First-principles data

compound	space group	system	method	k_stretch(In–O) for the 7th nearest O [eV/Å²]
monoclinic ZrO₂	P2₁/c	indium atom occupying a zirconium lattice site, in the q = -1 charge state	DFT-HSE06	-0.5